## bulk crystalline CuCl2 (C2/m), etch reaction CuCl2(s) + 2 CH4(g) → Cu(CH3)2(g) + 2 HCl(g)
HSE06-D3(BJ)//r²SCAN+rVV10 results
remark: only r2SCAN+rVV10 has a lab check's verdict
overall ΔE per removed atom: 5.20 eV

## amorphous InGaZnO4 quenched at 3 K/ps, O atom (neighbours Ga at 1.86 Å (which has 3 O), In at 2.12 Å (6 O), In at 2.16 Å (6 O), In at 2.37 Å (6 O); 2.91 Å from the defect) at an O vacancy (charge +1; the missing O was bonded to 1 In, 1 Ga and 2 Zn; nearest metals Ga at 1.9 Å, Zn at 2.0 Å, Zn at 2.3 Å, In at 2.5 Å and Zn at 3.0 Å)
LAK on r²SCAN geometries results
remark: not checked against measurements; a learned potential made the glass; this form is never the stable one in HSE06
¹⁷O Fermi contact term: -49.0 MHz
principal ¹⁷O hyperfine coupling constant of smallest magnitude: -38.5 MHz
oxygen-17 principal hyperfine parameter A of intermediate magnitude: -38.8 MHz
largest-magnitude principal component of the oxygen-17 hyperfine interaction: -69.8 MHz

## an isolated pair of neutral Na and Pb atoms, lowest electronic state found, head-on collision, by centre-of-mass energy
scalar-relativistic MP2 results
remark: not checked against measurements
classical turning point at 300 eV: 0.792 Å
classical turning point at 1000 eV: 0.554 Å
classical turning point at 3000 eV: 0.381 Å

## the first transition state in the aqueous cleavage of the Si-O bond of Si(OSiH3)F2-OSiH3 (a cluster model of SiO2) by OH⁻, 3 further explicit waters, etchant at 1 mol/L, associative path; at this point: Si-O forms and H transfer
B3LYP-D4/C-PCM results
silicon–oxygen separation along the bond to the leaving group: 1.601 Å
magnitude of the imaginary wavenumber: 796 cm⁻¹
length of the partially formed Si-O bond: 2.683 Å
∠(forming bond, bond to LG): 79 deg

## Ru(0001), with a full layer of H in fcc hollows, O atom (in C3H2CoNO4; bonded to C; one of 3 alike) of reacted Co(CO)3(NO) (turned into C3HCoNO4 (with H from the slab, on H and Ru)), coverage 0.99 per nm²
r²SCAN on r²SCAN+rVV10 geometries results
remark: other products may be lower; a charge-transfer final state, so the main line may lie higher
q_Bader(O) with the core hole (hole charge included): -0.72 e
core-hole-induced increase in the adsorbate's Bader electron count (overestimates CT): 0.80

## BBr on the (321) surface of molybdenum
optB88-vdW//rev-vdW-DF2 results
remark: the same calculation in rev-vdW-DF2 missed its lab check; some starts fell apart, so it may be short-lived
formation energy E_f with respect to gaseous BH3, HBr and H2: -2.77 eV

## monoclinic ZrO2 (P21/c, No. 14), Ir_Zr center, in its lowest form at each charge
HSE06 results
remark: the spin is unsure; the supercell may bias an open shell's anisotropy; not checked against measurements
ΔEf (q = +1, EF = E_VBM) at a hydrostatic volume change ΔV/V0 = -1.5%: -23 meV
ΔEf (q = +1, EF = E_VBM) at a hydrostatic volume change ΔV/V0 = +1.5%: 12 meV
formation enthalpy change of the defect in charge state +1 with -2% equibiaxial strain in the (001) plane, Fermi energy at the valence-band edge: -398 meV
formation enthalpy change of the defect in charge state +1 with +2% equibiaxial strain in the (001) plane, Fermi energy at the valence-band edge: 236 meV
change in defect formation energy at -1% strain under uniaxial stress along [100], charge state +1, Fermi level at the VBM: -43 meV
change in defect formation energy at +1% strain under uniaxial stress along [100], charge state +1, Fermi level at the VBM: 42 meV

## amorphous Ta2O5, one H2O molecule, at one cell's lowest site, centred 2.19 Å from the nearest atom of the undisturbed glass, closest contact H to O 2.04 Å, at rest
r²SCAN+rVV10 results
remark: a learned potential made the glass; for the intact gas, which may also react with the glass
harmonic vibrational frequency of the guest's highest mode with the glass atoms frozen: 3580 cm⁻¹
ω_harm of the guest (2nd highest mode, fixed host): 3510 cm⁻¹
harmonic vibrational frequency of the guest's 3rd highest mode with the glass atoms frozen: 1580 cm⁻¹
ω_harm of the guest (4th highest mode, fixed host): 730 cm⁻¹
ω_harm of the guest (5th highest mode, fixed host): 710 cm⁻¹
ω_harm of the guest (6th highest mode, fixed host): 460 cm⁻¹

## the gas-phase ion-pair formation e⁻ + InCl3(NH3) → InCl2(NH3)⁺ + Cl⁻ + e⁻
B2GP-PLYP-D3(BJ)//ωB97X-D3(BJ) results
remark: not checked against measurements
Eth (thermochemical, 0 K): 7.45 eV

## amorphous phase of In-Ga-Zn-O with 1:3:2 cation stoichiometry, O atom (bonded to 1 In, 2 Ga and 1 Zn; 3.54 Å from the defect) at an O vacancy holding two H (charge 0; as two H on metals; the missing O was bonded to 1 Ga and 3 Zn; nearest metals Ga at 1.8 Å, Zn at 2.0 Å, Zn at 2.2 Å, Zn at 2.2 Å and Ga at 3.0 Å)
HSE06 on r²SCAN geometries results
remark: such values missed their lab check; a learned potential made the glass
NQCC C_Q for ¹⁷O: 4.44 MHz

## the reaction CHOH* → CH* + OH* on Si-terminated TaSi2(10-12)
rev-vdW-DF2 results
remark: this method missed its lab check; the surface itself rearranges
ETS − EIS, with the adsorbed reactant as initial state: 0.45 eV

## single Y atom on S-deficient freestanding monolayer 1H-TaS2, one S atom removed from the top surface
r²SCAN+rVV10 on rev-vdW-DF2 geometries results
remark: not checked against measurements; noisy, as this method makes the sheet falsely magnetic
out-of-plane diffusion barrier across the sheet from the top side, from the landing site: 3.41 eV
crossing barrier from the lower face to the upper face, with the landed adatom as initial state: 3.40 eV

## the reaction Sc(CH3)Cp2* → ScCp2* + CH3* on Al/Sc-terminated Al3Sc(111)
optB88-vdW//rev-vdW-DF2 results
remark: the same calculation in rev-vdW-DF2 missed its lab check; the barrier may be far too high, as the path may not begin at the reactant's lowest pose; the saddle is mainly another motion than the bond's breaking
ETS − EIS, with the adsorbed reactant as initial state: 0.71 eV

## neutral Xe atom interacting with a second neutral Xe atom in vacuum, lowest electronic state found, relative to the separate atoms
scalar-relativistic ωB97M-V results
remark: the same calculation in r2SCAN missed its lab check on noble gases' repulsion below 80 eV
interatomic potential at 3.75 Å: 0.041 eV
interatomic potential at 4 Å: -0.004 eV

## an adlayer of OH on Al-terminated RuAl(100), 1.07 nm² cell
optB88-vdW//rev-vdW-DF2 results
remark: not checked against measurements
E_f per adsorbate at 0.9 nm⁻² (average, referenced to H2O(g) and H2(g)): -1.47 eV
E_f per adsorbate at 3.7 nm⁻² (average, referenced to H2O(g) and H2(g)): -1.64 eV
E_f per adsorbate at 5.6 nm⁻² (average, referenced to H2O(g) and H2(g)): -1.65 eV
E_f per adsorbate at 7.4 nm⁻² (average, referenced to H2O(g) and H2(g)): -1.55 eV
E_f per adsorbate at 14.9 nm⁻² (average, referenced to H2O(g) and H2(g)): -1.27 eV

## an isolated pair of neutral K and Cd atoms, lowest electronic state found, relative to the separate atoms
scalar-relativistic PBE0 results
remark: not checked against measurements
interatomic potential at 2 Å: 4.921 eV
interatomic potential at 2.2 Å: 2.937 eV
interatomic potential at 2.4 Å: 1.697 eV
interatomic potential at 2.6 Å: 0.940 eV
interatomic potential at 2.8 Å: 0.476 eV
interatomic potential at 3 Å: 0.199 eV

## EtOH adsorbed on amorphous HfO2 with 6.7 F per nm², coverage 0.84 per nm², intact
HSE06-D3//r²SCAN+rVV10 results
remark: not checked against measurements; one small patch, and a learned potential made the glass; the surface is metastable, as it has a lower form; a bond of the surface opens
adsorption energy (negative if bound): -1.57 eV

## the gas-phase dissociative electron attachment e⁻ + Rh(iPr-amd)(CO)2 → Rh(iPr-amd)(CO)⁻ + CO, iPr-amd: N,N'-diisopropylacetamidinato
r²SCAN-D4//ωB97X-D3(BJ) results
remark: not checked against measurements
Eth (thermochemical, 0 K): 1.19 eV

## SiO2 (amorphous, surface OH: 4.1 nm⁻²), band of the Si-O stretch of OH bonded to Si (mixed with the motion of the slab's own bonds; 4 modes per cell) at the reacting site before the step O-H* + Hf(NEtMe)4 → O-Hf(NEtMe)3* + HNEtMe, 1.5 nm² cell
PBEsol results
remark: not checked against measurements; one small patch, and a learned potential made the glass; rough, from few k-points
IIR per cell (in-plane, x + y): 580 km/mol

## amorphous indium gallium oxide with an atomic In:Ga ratio of 2:1, O atom (bonded to 2 In and 1 Ga; 3.96 Å from the defect) at interstitial H (charge -1; as a hydroxyl; nearest metals In at 2.5 Å, Ga at 2.5 Å, In at 2.6 Å, In at 2.6 Å and In at 2.9 Å)
r²SCAN results
remark: not checked against measurements; a learned potential made the glass; it may ionize in a larger cell; metals trap two of the electrons, and in HSE06 such forms are almost never as stable as charge +1; includes a lasting rearrangement of the glass; without the cell's charged background, about 0.2 eV higher per unit of positive charge; with the core hole its sign may differ
initial-state contribution to the O 1s binding energy shift from the average over O atoms in the defect-free film: -0.52 eV
initial-state oxygen 1s core-electron binding energy minus that of the same atom without the defect: -0.01 eV

## (10-10) surface of wurtzite (P63mc) AlN, bare, lowest termination found
r²SCAN+rVV10 results
remark: not checked against measurements
surface energy: 2.64 J/m²

## wurtzite GaN, F_N-V_Ga, charge 0, spin 1/2, about C1 symmetry, nucleus: Ga with 4 N at 1.94 to 1.95 Å, 4.74 Å from the atom with the most spin
HSE06 results
remark: rough, as it's sensitive to the k-mesh; the isotropic part lacks core polarization
⁶⁹Ga principal hyperfine coupling constant (smallest in magnitude): 4.58 MHz
⁶⁹Ga principal hyperfine coupling constant (second largest in magnitude): 4.68 MHz
gallium-69 hyperfine parameter along the principal axis of strongest coupling: 9.80 MHz

## the reaction TaI5* + AlH2* → TaI4* + AlH2I* on Al-terminated Al3Ta(110)
harmonic transition-state theory on RPBE//rev-vdW-DF2 results
remark: a lower minimum lies just before the saddle; further bonds break past the saddle
common logarithm of the rate constant of the forward reaction in s⁻¹ per site, at 200 °C and unit coverages: 10.6
common logarithm of the rate constant of the forward reaction in s⁻¹ per site, at 300 °C and unit coverages: 10.9
common logarithm of the rate constant of the forward reaction in s⁻¹ per site, at 400 °C and unit coverages: 11.1

## rock-salt SnP (Fm-3m), r2SCAN structure
r²SCAN + Boltzmann transport with a constant mean free path results
remark: this method missed its lab check
nH(295 K) from the magnitude of the mean Hall coefficient: 2.64 ×10²² cm⁻³
carrier Hall mobility normalised to a mean free path of 1 nm at 295 K: 2.58 cm²/Vs